DFT results

Ba₂TaAs₃ (#63) was studied in r2SCAN+rVV10, where its plasma frequency equals 2.01 eV, its root-mean-square Fermi velocity equals 3.72 ×10⁵ m/s, its ρ0 × λ equals 52.8 ×10⁻¹⁶ Ω m², its minimum unscreened plasma frequency equals 1.10 eV, its plasma frequency along the direction where it is highest equals 3.05 eV and its ρλ product along the best axis equals 29.5 ×10⁻¹⁶ Ω m².
VMn₄Co₁₀Si₅ (#166) was studied in r²SCAN, where its plasma frequency equals 3.00 eV, its root-mean-square Fermi velocity equals 3.86 ×10⁵ m/s, its ρ0 × λ equals 22.3 ×10⁻¹⁶ Ω m², its minimum unscreened plasma frequency equals 1.86 eV, its plasma frequency along the direction where it is highest equals 3.43 eV and its ρλ product along the best axis equals 17.3 ×10⁻¹⁶ Ω m².
MgNi₂Ge₂ (#139) was studied in r²SCAN, where its plasma frequency equals 5.47 eV, its root-mean-square Fermi velocity equals 5.79 ×10⁵ m/s, its ρ0 × λ equals 9.98 ×10⁻¹⁶ Ω m², its minimum unscreened plasma frequency equals 5.17 eV, its plasma frequency along the direction where it is highest equals 6.01 eV and its ρλ product along the best axis equals 9.64 ×10⁻¹⁶ Ω m².
Within r²SCAN, RbCu₄Se₃ (#123) is found to have a plasma frequency of 2.21 eV, a root-mean-square Fermi velocity of 3.14 ×10⁵ m/s, a ρ0 × λ of 33.3 ×10⁻¹⁶ Ω m², a minimum unscreened plasma frequency of 1.09 eV, a plasma frequency along the direction where it is highest of 2.59 eV and a ρλ product along the best axis of 24.2 ×10⁻¹⁶ Ω m².